Within r²SCAN+U, Rb2AcPuO6 in Fm-3m is found to have a Rb 4p orbital occupancy per atom of 5.9, a centre of gravity of the occupied Rb 4p states with respect to the top of the valence band of -9.27 eV, an Ac 6d orbital occupancy per atom of 1.1, a centre of gravity of the occupied Ac 6d states with respect to the top of the valence band of -2.32 eV, an Ac 5f orbital occupancy per atom of 0.5 and a centre of gravity of the occupied Ac 5f states with respect to the top of the valence band of -1.83 eV.

Li2Pb3Cl8 in C2/m was studied in r²SCAN+rVV10, where its Pb 6s orbital occupancy per atom equals 2.0, its centre of gravity of the occupied Pb 6s states with respect to the top of the valence band equals -5.92 eV, its Pb 6p orbital occupancy per atom equals 1.2, its Cl 3p orbital occupancy per atom equals 5.5 and its centre of gravity of the occupied Cl 3p states with respect to the top of the valence band equals -1.87 eV.

Pd<sub>5</sub>Au<sub>2</sub>In in I4/mmm, No. 139 was studied in DFT (r2SCAN), where its Pd 4d orbital occupancy per atom equals 9.4, its E<sub>F</sub>-referenced center of mass of the occupied Pd 4d partial DOS equals -2.28 eV, its Au 5d orbital occupancy per atom equals 9.7, its E<sub>F</sub>-referenced center of mass of the occupied Au 5d partial DOS equals -4.02 eV, its In 5s orbital occupancy per atom equals 1.1 and its E<sub>F</sub>-referenced center of mass of the occupied In 5s partial DOS equals -6.14 eV.

YRuGeSi in P2<sub>1</sub>/m, No. 11 was studied in DFT (r2SCAN), where its Ge 4p orbital occupancy per atom equals 2.9, its E<sub>F</sub>-referenced center of mass of the occupied Ge 4p partial DOS equals -3.33 eV, its Si 3p orbital occupancy per atom equals 2.7 and its E<sub>F</sub>-referenced center of mass of the occupied Si 3p partial DOS equals -4.26 eV.

Within r²SCAN+U, Ca3Fe2(SeO3)6 in R-3c is found to have a Fe 3d orbital occupancy per atom of 5.6, a centre of gravity of the occupied Fe 3d states with respect to the top of the valence band of -5.89 eV, a Se 4p orbital occupancy per atom of 2.1, a centre of gravity of the occupied Se 4p states with respect to the top of the valence band of -4.80 eV, an O 2p orbital occupancy per atom of 5.0 and a centre of gravity of the occupied O 2p states with respect to the top of the valence band of -2.71 eV.

C12H24CdN10O10 in P-1 was studied in r²SCAN+rVV10, where its N 2p orbital occupancy per atom equals 3.3, its centre of gravity of the occupied N 2p states with respect to the top of the valence band equals -4.46 eV, its H 1s orbital occupancy per atom equals 0.5 and its centre of gravity of the occupied H 1s states with respect to the top of the valence band equals -5.82 eV.

C10H8Cl2N2O2 in Cc was studied in r²SCAN+rVV10, where its C 2p orbital occupancy per atom equals 2.6, its centre of gravity of the occupied C 2p states with respect to the top of the valence band equals -5.00 eV, its H 1s orbital occupancy per atom equals 0.6, its centre of gravity of the occupied H 1s states with respect to the top of the valence band equals -5.86 eV, its O 2p orbital occupancy per atom equals 4.7 and its centre of gravity of the occupied O 2p states with respect to the top of the valence band equals -2.49 eV.

C<sub>10</sub>H<sub>6</sub>CdN<sub>12</sub> in I4<sub>1</sub>/amd, No. 141 was studied in r²SCAN+rVV10, where its H 1s orbital occupancy per atom equals 0.7 and its centre of gravity of the occupied H 1s states with respect to the top of the valence band equals -5.76 eV.

Rb(UO<sub>2</sub>)<sub>2</sub>(C<sub>2</sub>O<sub>4</sub>)<sub>2</sub>(OH)·2H<sub>2</sub>O in P2<sub>1</sub>/m, No. 11 was studied in r²SCAN+U, where its Rb 4p orbital occupancy per atom equals 6.0, its centre of gravity of the occupied Rb 4p states with respect to the top of the valence band equals -8.38 eV, its U 6d orbital occupancy per atom equals 1.7, its centre of gravity of the occupied U 6d states with respect to the top of the valence band equals -3.32 eV, its U 5f orbital occupancy per atom equals 2.6 and its centre of gravity of the occupied U 5f states with respect to the top of the valence band equals -1.66 eV.

Within DFT (r2SCAN), Zr<sub>5</sub>VFe<sub>4</sub> in P4/mmm, No. 123 is found to have a Zr 4d orbital occupancy per atom of 3.2, an E<sub>F</sub>-referenced center of mass of the occupied Zr 4d partial DOS of -2.01 eV, a V 3d orbital occupancy per atom of 3.8, an E<sub>F</sub>-referenced center of mass of the occupied V 3d partial DOS of -1.53 eV, a Fe 3d orbital occupancy per atom of 6.9 and an E<sub>F</sub>-referenced center of mass of the occupied Fe 3d partial DOS of -1.57 eV.

Within r²SCAN+rVV10, P in P-3m1 is found to have a P 3p orbital occupancy per atom of 3.2 and a centre of gravity of the occupied P 3p states with respect to the top of the valence band of -4.70 eV.

Within DFT (r2SCAN), Nb<sub>4</sub>GaGeC<sub>2</sub> in P-6m2, No. 187 is found to have a Ge 4s orbital occupancy per atom of 1.3, an E<sub>F</sub>-referenced center of mass of the occupied Ge 4s partial DOS of -9.07 eV, a Ge 4p orbital occupancy per atom of 2.7, an E<sub>F</sub>-referenced center of mass of the occupied Ge 4p partial DOS of -3.32 eV, a C 2p orbital occupancy per atom of 3.1 and an E<sub>F</sub>-referenced center of mass of the occupied C 2p partial DOS of -4.70 eV.